DFT results

| Compound | Symmetry | System | Method | Result |
|---|---|---|---|---|
| tetragonal CuIr₂Ag | No. 123 | - | r²SCAN+rVV10 | mean density of states in a window of roughly ±0.2 eV centred on E_F 1.461 states/eV per atom; average electron speed at the Fermi level 3.246 10⁵ m/s |
| tetragonal Cu₂AgAu | No. 139 | - | DFT (PBEsol) | mean density of states in a window of roughly ±0.2 eV centred on E_F 0.291 states/eV per atom; average electron speed at the Fermi level 10.94 10⁵ m/s; polycrystalline shear modulus in the Voigt-Reuss-Hill approximation 38.03 GPa; Young's modulus (Voigt–Reuss–Hill average) 105.5 GPa; second-order elastic constant C11 205.7 GPa; second-order elastic constant C12 114.3 GPa |
| tetragonal Ga₂NbMg | No. 123 | - | TASK | mean density of states in a window of roughly ±0.2 eV centred on E_F 0.398 states/eV per atom; average electron speed at the Fermi level 6.582 10⁵ m/s |
| tetragonal ZnCaBa | No. 107 | - | HISS+SOC | mean density of states in a window of roughly ±0.2 eV centred on E_F 0.826 states/eV per atom; average electron speed at the Fermi level 3.590 10⁵ m/s |
| CaCd3Zn | I4mm | - | DFT (r2SCAN) | mean density of states in a window of roughly ±0.2 eV centred on E_F 0.456 states/eV per atom; orientationally averaged unscreened plasma frequency 6.993 eV; bare in-plane plasma frequency ω_p,ab 6.955 eV; directionally averaged resistivity–mean free path product 10.06 10⁻¹⁶ Ω m²; basal-plane ρλ 9.980 10⁻¹⁶ Ω m²; (ρλ)_c 10.22 10⁻¹⁶ Ω m² |
| RuB | P-6m2 | +2% biaxial strain in the (10-10) plane, other dimensions held | SCAN | mean density of states in a window of roughly ±0.2 eV centred on E_F 0.257 states/eV per atom; average electron speed at the Fermi level 6.979 10⁵ m/s; energy relative to the unstrained structure 21.50 meV per atom; ⟨σ_∥⟩ (tension positive) 15.45 GPa |
| monoclinic HfCu₂Na₂Te₄ | No. 12 | - | r²SCAN+D3(BJ)-ATM | mean density of states in a window of roughly ±0.2 eV centred on E_F 0.090 states/eV per atom |
| orthorhombic W₂SiGe₃ | No. 38 | - | DFT (r2SCAN) | mean density of states in a window of roughly ±0.2 eV centred on E_F 0.161 states/eV per atom; orientationally averaged unscreened plasma frequency 2.551 eV; directionally averaged resistivity–mean free path product 53.13 10⁻¹⁶ Ω m² |
| A15 Cr₃Ge | - | under biaxial strain of -4.5% in the (111) plane | WC | mean density of states in a window of roughly ±0.2 eV centred on E_F 0.729 states/eV per atom |
| tetragonal NiIrGe₄ | No. 123 | - | BLYP | mean density of states in a window of roughly ±0.2 eV centred on E_F 0.320 states/eV per atom |
| Co2AlSi2 | P-3m1 | +1.5% biaxial strain in the (10-10) plane | DFT (r2SCAN) | mean density of states in a window of roughly ±0.2 eV centred on E_F 0.286 states/eV per atom; energy relative to the unstrained structure 7.228 meV per atom; ⟨σ_∥⟩ (tension positive) 6.227 GPa |
| orthorhombic GaFe₅ | No. 65 | ε_biax = +1.6% in the (001) plane, all other strains zero | DFT (PBEsol) | mean density of states in a window of roughly ±0.2 eV centred on E_F 0.845 states/eV per atom; spin polarisation near the Fermi level -13.24 %; largest atomic spin magnetic moment 2.406 μ_B; energy relative to the unstrained structure 6.691 meV per atom; ⟨σ_∥⟩ (tension positive) 5.777 GPa |
| hexagonal AlZn₄Cu₂Si | No. 187 | lattice fixed to that of Pt₂Zn₄AlSi | DFT (PBEsol) | mean density of states in a window of roughly ±0.2 eV centred on E_F 0.307 states/eV per atom |
| In2Ga2Sb3As | P3m1 | -3% biaxial strain in the (0001) plane | MS-PBEl | mean density of states in a window of roughly ±0.2 eV centred on E_F 0.082 states/eV per atom; ⟨σ_∥⟩ (tension positive) -2.825 GPa |
| tetragonal InIr₃V₂ | No. 123 | - | DFT (LDA) | mean density of states in a window of roughly ±0.2 eV centred on E_F 0.972 states/eV per atom |
| orthorhombic NiZr₃O | No. 63 | under biaxial strain of -1% in the (001) plane | HISS | mean density of states in a window of roughly ±0.2 eV centred on E_F 0.429 states/eV per atom; energy relative to the unstrained structure 3.626 meV per atom; ⟨σ_∥⟩ (tension positive) -3.659 GPa |
| orthorhombic GaZn₂Ti₃ | No. 65 | - | DFT (LDA) | mean density of states in a window of roughly ±0.2 eV centred on E_F 0.948 states/eV per atom |
| Mg3Rh2Cu | Cmmm | - | r²SCAN+rVV10 | mean density of states in a window of roughly ±0.2 eV centred on E_F 0.212 states/eV per atom |
| hexagonal GaP | No. 194 | - | rSCAN | mean density of states in a window of roughly ±0.2 eV centred on E_F 0.336 states/eV per atom; average electron speed at the Fermi level 6.964 10⁵ m/s; relative energy vs. the sphalerite-type polymorph 509.5 meV per atom |
| orthorhombic Ga₂RhMg₃ | No. 71 | - | DFT (PBEsol) | mean density of states in a window of roughly ±0.2 eV centred on E_F 0.465 states/eV per atom; polycrystalline shear modulus in the Voigt-Reuss-Hill approximation 25.29 GPa; Young's modulus (Voigt–Reuss–Hill average) 67.84 GPa; isotropic Poisson ratio (VRH) 0.341; longitudinal sound speed in the polycrystalline material 4.619 km/s; isotropic aggregate V_S 2.268 km/s |
| Y2CrN | R-3m | -1.5% biaxial strain in the (0001) plane | DFT (PBEsol) | mean density of states in a window of roughly ±0.2 eV centred on E_F 0.800 states/eV per atom; average electron speed at the Fermi level 2.536 10⁵ m/s; spin polarisation near the Fermi level 7.18 %; largest atomic spin magnetic moment 3.583 μ_B; energy relative to the unstrained structure 4.699 meV per atom; ⟨σ_∥⟩ (tension positive) -2.652 GPa |
| trigonal Ga₂Ni₃Mn | No. 164 | under biaxial strain of +1.5% in the (0001) plane | AM05 | mean density of states in a window of roughly ±0.2 eV centred on E_F 0.608 states/eV per atom; spin polarisation near the Fermi level -25.43 %; largest atomic spin magnetic moment 3.389 μ_B |
| δ-Al3Ni2 | P-3m1 | - | DFT (r2SCAN) | mean density of states in a window of roughly ±0.2 eV centred on E_F 0.234 states/eV per atom |
| hexagonal In₃Ni₂RuMg₃ | No. 189 | - | optB88-vdW | mean density of states in a window of roughly ±0.2 eV centred on E_F 0.536 states/eV per atom |
| cubic SnNiNb | No. 216 | at 3 gigapascals | DFT (r2SCAN) | mean density of states in a window of roughly ±0.2 eV centred on E_F 1.124 states/eV per atom; average electron speed at the Fermi level 2.444 10⁵ m/s |
| Fe2GaB2 | Cmmm | - | hybrid DFT (HSE06) | mean density of states in a window of roughly ±0.2 eV centred on E_F 0.182 states/eV per atom; spin polarisation near the Fermi level -39.07 %; largest atomic spin magnetic moment 1.889 μ_B |
| tetragonal AlWTi | No. 107 | - | hybrid DFT (HSE06) | mean density of states in a window of roughly ±0.2 eV centred on E_F 0.723 states/eV per atom; average electron speed at the Fermi level 3.445 10⁵ m/s |
| Zr5TiSn2 | I4/mmm | - | TM | mean density of states in a window of roughly ±0.2 eV centred on E_F 1.230 states/eV per atom |
| orthorhombic NbTaZr₂Ge₂ | No. 71 | under biaxial strain of +1.5% in the (001) plane | HISS | mean density of states in a window of roughly ±0.2 eV centred on E_F 0.335 states/eV per atom; energy relative to the unstrained structure 8.831 meV per atom; ⟨σ_∥⟩ (tension positive) 4.961 GPa |
| orthorhombic Ag₃Zr₂Ge | No. 25 | lattice fixed to that of Zr₂Zn₃Ge | N12 | mean density of states in a window of roughly ±0.2 eV centred on E_F 0.657 states/eV per atom |
| orthorhombic WVO₅ | No. 38 | lattice fixed to that of RuWO₅ | SCAN | mean density of states in a window of roughly ±0.2 eV centred on E_F 0.239 states/eV per atom; spin polarisation near the Fermi level 89.32 %; largest atomic spin magnetic moment 1.013 μ_B |
| rhombohedral GaW₂C | No. 160 | - | vdW-DF-cx | mean density of states in a window of roughly ±0.2 eV centred on E_F 0.611 states/eV per atom; average electron speed at the Fermi level 4.437 10⁵ m/s |